First-principles data

SnGeSi [Imm2, #44], +0.8% biaxial strain in the (100) plane by GFN1-xTB (tight binding) → strain energy per atom 1.214 meV/atom, average in-plane normal stress (+ tensile, − compressive) 0.852 GPa
GeSi3 [Pmn21], -0.75% biaxial strain in the (001) plane by DFT-LDA → strain energy per atom 1.224 meV/atom, average in-plane normal stress (+ tensile, − compressive) -1.317 GPa
In4Al2P5Sb [Pm], -4.5% uniaxial strain along [001] by PET-OMAD-S (machine-learned potential) → strain energy per atom 15.75 meV/atom, tension-positive uniaxial stress -4.433 GPa
MoWS2Te2 [P3m1, #156], +1.6% uniaxial strain along [1-100], other dimensions held by rev-vdW-DF2 → strain energy per atom 2.684 meV/atom, tension-positive uniaxial stress 2.614 GPa
Ga5InSe4S2 [Cm, #8], +2.4% biaxial strain in the (100) plane by MACE-MPA-0+D3(BJ) (machine-learned potential) → strain energy per atom 4.380 meV/atom, average in-plane normal stress (+ tensile, − compressive) 1.055 GPa
ordered Cd0.5Hg0.5S [Cm, #8], +1% uniaxial strain along [100] by GGA-PBEsol → strain energy per atom 0.342 meV/atom, tension-positive uniaxial stress 0.484 GPa
ordered Ge0.5Si2.5N4 [Pm, #6], -1.5% biaxial strain in the (100) plane by MACE-MPA-0 (machine-learned potential) → strain energy per atom 6.965 meV/atom, average in-plane normal stress (+ tensile, − compressive) -6.975 GPa
Sn4Ag4LaGd [P4mm, #99], +2% biaxial strain in the (110) plane, other dimensions held by SevenNet-0 (machine-learned potential) → strain energy per atom 8.372 meV/atom, average in-plane normal stress (+ tensile, − compressive) 2.510 GPa
Pb5Ge3O8 [Cm, #8], -3% biaxial strain in the (010) plane by rev-vdW-DF2 → strain energy per atom 7.163 meV/atom, average in-plane normal stress (+ tensile, − compressive) -2.314 GPa
fluorite CdF2 [Fm-3m, #225], -4.5% uniaxial strain along [110], other dimensions held by vdW-DF-C09 → strain energy per atom 12.15 meV/atom, tension-positive uniaxial stress -6.977 GPa
MoW3VC4N [Cm, #8], +1.5% uniaxial strain along [100] by MACE-MPA-0 (machine-learned potential) → strain energy per atom 3.599 meV/atom, tension-positive uniaxial stress 7.649 GPa
Mo3Ta2HfC6 [Pm, #6], +3.6% shear strain between [001] and [010] by PET-OMat-S (machine-learned potential) → strain energy per atom 6.458 meV/atom, τ 5.562 GPa
ordered Mg0.5Zn0.5O [P3m1, #156], -0.8% uniaxial strain along [0001] by GGA-PBE → strain energy per atom 0.323 meV/atom, tension-positive uniaxial stress -0.904 GPa
TiHfBa2Se6 [P-3m1, #164], +3% uniaxial strain along [0001], other dimensions held by MACE-MPA-0 (machine-learned potential) → strain energy per atom 6.015 meV/atom, tension-positive uniaxial stress 2.290 GPa
MgCdSn2O6 [R3], +1.5% biaxial strain in the (11-20) plane, other dimensions held by SevenNet-l3i5+D3(BJ) (machine-learned potential) → strain energy per atom 5.071 meV/atom, average in-plane normal stress (+ tensile, − compressive) 4.247 GPa
SnTiSr2O6 [Fm-3m, #225], +2% biaxial strain in the (001) plane, other dimensions held by rigid-ion Morse (force field) → strain energy per atom 11.09 meV/atom, average in-plane normal stress (+ tensile, − compressive) 6.591 GPa